Simulation summary

PBE+D3 run on zinc-blende AlP (F-43m) finished: conduction-band effective mass = 0.32 m₀
DFT-PBEsol run on GeSiO₄ (#82), uniaxially strained by -3% along [100], zero transverse strain finished: conduction-band effective mass = 0.55 m₀
DFT-PBE run on NaReO₄ (#88), at the lattice parameters of AgReO₄ finished: conduction-band effective mass = 3.36 m₀
PBEsol+D3 run on ilmenite CdSnO₃ finished: conduction-band effective mass = 0.15 m₀
DFT-PBE run on NaP2BiSe6 (P21), -1% biaxial strain in the (001) plane (remark: doubtful: the k-points may have missed a band edge, or a crossing of bands) finished: conduction-band effective mass = 0.90 m₀
DFT-PBE run on CdPbTe₂ (#156) finished: conduction-band effective mass = 0.33 m₀
DFT (LDA) run on Pb2ZrTiO6 (Amm2), +2% uniaxial strain along [100], other dimensions held (remark: doubtful) finished: conduction-band effective mass = 0.46 m₀
LAK run on YScAl2N4 (Pmm2), -0.75% biaxial strain in the (100) plane finished: conduction-band effective mass = 0.40 m₀
DFT-r2SCAN run on In₂Ga₂Al₃As₇ (#119) finished: conduction-band effective mass = 0.08 m₀
DFT-r2SCAN run on PbCaZr₂O₆ (#121) (remark: doubtful) finished: conduction-band effective mass = 0.52 m₀
DFT-PBE run on Lu4O3Se3 (Cm) finished: conduction-band effective mass = 0.62 m₀
DFT-PBEsol run on KMgSb (P4/nmm), -3% biaxial strain in the (001) plane (remark: doubtful: the result may have an error that comes from the set-up or the analysis) finished: conduction-band effective mass = 0.23 m₀
AM05 run on CaF2 (Fm-3m), +1% biaxial strain in the (111) plane, other dimensions held finished: conduction-band effective mass = 0.55 m₀
GLLB-SC run on HfZr₂GeO₈ (#44) finished: conduction-band effective mass = 0.70 m₀
DFT-PBE run on thortveitite-type Mg₂As₂O₇ (#12) finished: conduction-band effective mass = 0.38 m₀
DFT-PBEsol run on Zn₄CdS₅ (#119) finished: conduction-band effective mass = 0.16 m₀
DFT-r2SCAN run on YAl₃N₄ (#156) finished: conduction-band effective mass = 0.34 m₀
DFT (LDA) run on ZrSSe (#156) (remark: doubtful: the gap is so narrow that the bands may be inverted) finished: conduction-band effective mass = 0.45 m₀
DFT-PBEsol run on Ce2CdHgO6 (R32), +3.6% biaxial strain in the (11-20) plane, other dimensions held finished: conduction-band effective mass = 4.28 m₀
PBE+D3(BJ) run on PbZnI₄ (#156), (0001)-plane biaxial strain: +1.2% finished: conduction-band effective mass = 0.49 m₀
DFT-PBEsol run on ZnIn2SiO6 (R-3), +3% biaxial strain in the (0001) plane finished: conduction-band effective mass = 0.18 m₀
DFT (LDA) run on K₂BiAsSnS₆ (#143) finished: conduction-band effective mass = 0.65 m₀
DFT-PBEsol run on BaLaBiCl₈ (#5), uniaxial strain ∥ [010]: +2% (remark: doubtful) finished: conduction-band effective mass = 1.13 m₀
DFT (LDA) run on Al₂SeS (#160) finished: conduction-band effective mass = 0.44 m₀
LAK run on Pb₂ZrSnO₆ (#8), (001)-plane biaxial strain: +2.4% finished: conduction-band effective mass = 0.37 m₀
DFT (LDA) run on LaScO₃ (#156) finished: conduction-band effective mass = 1.01 m₀
LAK run on GeTiO₄ (#149), at the lattice parameters of GeSiO₄ finished: conduction-band effective mass = 2.84 m₀
r2SCAN+D3(BJ) run on ZrPtS4 (P2/m) finished: conduction-band effective mass = 0.45 m₀
DFT-PBEsol run on rutile TiO₂, shear strain of +1.5% between the [001] and [100] directions (remark: doubtful) finished: conduction-band effective mass = 0.82 m₀ [measured: unstrained TiO2 (anatase, I41/amd): electron mass 1 m_e (approximate)]
DFT (LDA) run on HgZn₅Se₆ (#6) finished: conduction-band effective mass = 0.07 m₀
r2SCAN+D3(BJ) run on CuP₂SbSe₆ (#5) finished: conduction-band effective mass = 0.62 m₀
DFT-r2SCAN run on Sc₅InN₆ (#12) finished: conduction-band effective mass = 0.31 m₀